Computed values

cassiterite (tin dioxide) / hybrid DFT (HSE06) / total energy with respect to the Pbcn structure: -19.22 meV per atom